When Zn₂BaO₃ (Immm) is calculated with derived from HSE06, and from the study of doping limits (r2SCAN, against HSE06's band edges), the energy span from the hole-doping limit to the electron-doping limit is 2.19 eV. We ran r²SCAN on a (10-1) slab of Pt₄La₂B (P2₁/m) and found that its vacuum work function is 2.21 eV. We ran r2SCAN+rVV10 on NbInO₃ (R-3) and found that its mean atomic volume is 16.8 Å3/atom. When a (010) slab of La₅As₄Se (Immm) is calculated with r2SCAN+rVV10, the vacuum work function is 3.08 eV. When BeMgTe₂ (I-42d) is calculated with r2SCAN, without spin-orbit coupling, over all directions, the average electron effective mass is 0.39 mₑ. When BeTe (F-43m) is calculated with r2SCAN+rVV10, the elastic shear modulus is 43 GPa and the Young's modulus is 104 GPa. We ran r2SCAN+rVV10 on Zr₃GeTe₃ (R3m) and found that its elastic shear modulus is 29 GPa and its Young's modulus is 74 GPa. When a (01-15) slab of Sc₅Li₃Te₈ (R-3m) is calculated with r²SCAN, the E_surf is 0.50 J m-2.